{"compound": "TiPt2Zn2", "space_group": "C2/m", "system": "(001) surface, 13.3 Å film", "method": "HSEsol", "electron work function [eV]": 4.66}
{"compound": "ZrTi6Ge4", "space_group": "R-3m", "system": "(0001) surface, 7.0 Å film", "method": "HSE06", "electron work function [eV]": 4.53}
{"compound": "(10-10) YPo surface", "space_group": "Fm-3m", "system": "thickness t = 7.6 Å", "method": "r²SCAN", "electron work function [eV]": 3.56}
{"compound": "AgCo2NiF8", "system": "(010) film, about 10 Å thick (on the ordered crystal's own axes), with H for the outermost F", "method": "r²SCAN", "electron work function [eV]": 5.46}
{"compound": "TiSTe", "space_group": "P2/m", "system": "2D sheet, 1 layer thick", "method": "rMS-RPBEl", "electron work function [eV]": 4.93}
{"compound": "MnAgAl2", "space_group": "P4/mmm", "system": "(110) surface, 7.9 Å film", "method": "MS-B86bl", "electron work function [eV]": 4.52}
{"compound": "(10-10) Ta2Co3Si surface", "space_group": "P6_3/mmc", "system": "thickness t = 4.2 Å", "method": "HSE06", "electron work function [eV]": 4.05}
{"compound": "BaNiSn2", "space_group": "R-3m", "system": "(11-20) surface, 8.7 Å film", "method": "rMS-RPBEl", "electron work function [eV]": 3.14}
{"compound": "(100) MgPtIn surface", "space_group": "I4mm", "system": "thickness t = 12.1 Å", "method": "LDA", "electron work function [eV]": 4.24}
{"compound": "(100) NiBi4 surface", "space_group": "P4/nbm", "system": "thickness t = 9.7 Å", "method": "PBEsol", "electron work function [eV]": 3.74}
{"compound": "Cu2Sb2S5", "system": "Sn incorporated on the Sb sublattice (SnSb) in a sheet, 1 of 8 replaced", "method": "HSE06", "remark": "doubtful", "electron work function [eV]": 6.29}
{"compound": "(100) V4Cr5 surface", "space_group": "I4/mmm", "system": "thickness t = 8.6 Å", "method": "r²SCAN", "electron work function [eV]": 3.91}
{"compound": "(101) La2SbO2 surface", "space_group": "I4/mmm", "system": "thickness t = 7.7 Å", "method": "PBEsol", "remark": "doubtful: the cells may differ in a second way, such as a distortion that only some of them made, so their differences needn't come from the stated change", "electron work function [eV]": 1.88}
{"compound": "(010) Ta2Ni2GeSi surface", "space_group": "Pmc2_1", "system": "thickness t = 7.1 Å", "method": "HSE06", "electron work function [eV]": 4.31}
{"compound": "(110) Sc2CuS surface", "space_group": "Cmcm", "system": "thickness t = 10.5 Å", "method": "optB88-vdW", "electron work function [eV]": 2.73}
{"compound": "(110) La2Rh2Ga surface", "space_group": "Cmce", "system": "thickness t = 7.6 Å", "method": "PBEsol", "electron work function [eV]": 3.18}